DFT results

Formula  Symmetry  System  Theory  Remark  Result
CuZn3Ga(010) surface  Cmcm  11.5 Å thick layer  HSE06  doubtful: it includes the strain energy of another functional's geometry  γ_surf 0.95 J m⁻²
CaMg4Ag2(001) surface  P42/mnm  4.5 Å thick layer  PBEsol  doubtful  work function Φ 3.61 eV
CsNa2Bi(0001) surface  P-3m1  11.4 Å thick layer  PET-OMAD-S (machine-learned potential)  -  γ_surf 0.03 J m⁻²
Ge3Si  P3m1  As_Si defect (site 1 of 4), site fraction 1/12  HSE06  -  largest local spin magnetic moment μ_spin 0.070 Bohr magnetons
Li2CuRhO4  P2/m  neutral Rh vacancy, 32-atom cell  r²SCAN+D3(BJ)  -  cell spin magnetic moment 5 Bohr magnetons; largest local spin magnetic moment μ_spin 0.790 Bohr magnetons
Sr2NbN3  C2/c  (001) surface, 6.2 Å film  HSE06  -  average nearest-neighbour interatomic distance 2.093 Å; film thickness (nucleus to nucleus) 4.927 Å; shortest nearest-neighbor distance 1.839 Å
Fe9O10  P-1  neutral V_O defect (site 3 of 5), 38-atom host supercell  LDA  not the ground state  average DOS within approximately ±0.4 eV of the Fermi level 0.782 states/eV per atom; degree of spin polarisation around EF -47.97 %; cell spin magnetic moment 71.56 Bohr magnetons; largest local spin magnetic moment μ_spin 3.671 Bohr magnetons
Ba2HfS4  P21/m  As_S defect (site 1 of 3), site fraction 1/16  PBEsol  -  calculated largest energy gap near the Fermi level 1.511 eV; calculated energy separation between the highest filled and lowest empty states 0.180 eV
Mg3Y3Ir2Au(10-10) surface  P-62m  12.7 Å thick layer  PBEsol  -  γ_surf 1.28 J m⁻²
SrZnGa2Sn  Imm2  neutral Ga vacancy (5-fold site), 25-atom cell, from the pure elements  PET-OMat-S (machine-learned potential)  -  formation enthalpy 0.82 eV
VMoO5 (vanadyl molybdate)  P4/n  Au_Mo defect, site fraction 1/4  r2SCAN  -  average DOS within approximately ±0.4 eV of the Fermi level 0.042 states/eV per atom; degree of spin polarisation around EF -2.73 %; cell spin magnetic moment 1 Bohr magnetons; largest local spin magnetic moment μ_spin 0.524 Bohr magnetons
Hf2ZrS4Se2  P3m1  I_Se defect (next to 3 Hf), site fraction 1/8  BEEF-vdW  doubtful  cell spin magnetic moment 0.245 Bohr magnetons; largest local spin magnetic moment μ_spin 0.036 Bohr magnetons
NaAlSe2  I-42d  -  B1WC  -  calculated bandgap energy 3.63 eV
Sc2Ir5B2Si  P4/mbm  neutral Sc-on-Ir antisite (4-fold site), 40-atom cell, from the pure elements  r2SCAN  -  formation enthalpy 1.69 eV
Hf3Zr2Ti2N7(100) surface  C2/m  9.8 Å thick layer  LDA  doubtful: it includes the strain energy of another functional's geometry  γ_surf 2.35 J m⁻²
TiV2(10-10) surface  P63/mmc  8.7 Å thick layer  r2SCAN  -  average nearest-neighbour interatomic distance 2.512 Å; film thickness (nucleus to nucleus) 7.054 Å; shortest nearest-neighbor distance 2.148 Å